First-principles data

| Compound | Space group | System | measured | Theory | Remark | Result |
|---|---|---|---|---|---|---|
| brookite TiO2 | Pbca | - | TiO2 (anatase, I41/amd): hole mass 0.8 m_e | WC | - | hole effective mass mh* harmonically averaged over directions 1.489 m_0 |
| LuCu₅ | P6/mmm | - | - | DFT-PBEsol | - | density of electronic states g(E) within roughly 0.2 eV on either side of the Fermi level 0.508 states/eV per atom |
| Ta₂Sn₂S₇Se | P3m1 | - | - | HSE06+D3(BJ) | - | atomic volume 20.1 Å³/atom |
| TiVSn₂S₈ | P3̄m1 | - | - | rVV10 | without LO-TO splitting | maximum zone-center phonon frequency (no LO-TO splitting) 356 cm⁻¹ |
| LiYbO2 | R-3m | - | - | BEEF-vdW | - | K0 92 GPa |
| NaLiHfF₆ | P312 | - | - | DFT (LDA) | doubtful | hole effective mass mh* harmonically averaged over directions 2.101 m_0 |
| bismuthinite (Bi₂S₃) | - | -2% uniaxial strain along [001] | Bi2S3 (Pnma): smallest direct gap 1.7 eV (electrodeposited film) | HSE06+D3(BJ) | - | calculated lowest direct bandgap 1.976 eV |
| CaPt₆B₂ | P6/mmm | at 1.5 GPa | - | r2SCAN+SOC | - | density of electronic states g(E) within roughly 0.2 eV on either side of the Fermi level 0.289 states/eV per atom |
| C₁₂H₁₀Cl₂HgN₂O₄ | P1̄ | - | - | vdW-DF-cx | doubtful: it includes the strain energy of another functional's geometry | ΔEf -0.38 eV/atom |
| Sn₈TeS₇ | Cm | - | - | rev-vdW-DF2 | - | atomic volume 25.9 Å³/atom |
| TiCo₂CuAlGa | Amm2 | - | - | DFT-r2SCAN | - | atomic volume 12.4 Å³/atom |
| AgSc₂CSn | P4/mmm | - | - | MACE-MPA-0 (machine-learned potential) | - | ΔEf -0.42 eV/atom |
| Pb₂CdSn₂S₅ | R3̄m | - | - | DFT-r2SCAN | doubtful | me* 0.30 m_0 |
| TaTi2 | P63/mmc | - | - | DFT-PBEsol | - | atomic volume 16.5 Å³/atom |
| orthorhombic tridymite (SiO₂) | C222₁ | +3.6% shear strain between [001] and [100] | - | DFT-r2SCAN | - | strain energy per atom 1.798 meV/atom; tangential stress 0.963 GPa |
| Cr₈InGa | P4/m | +1.5% shear strain between [110] and [001] | - | DFT-r2SCAN | - | net magnetization 0.00 μB per atom |